DFT results

Rb2MoSe4 (P2_1/m, monoclinic) / r²SCAN+rVV10 (remark: without LO-TO splitting) / top optical phonon: 357 cm⁻¹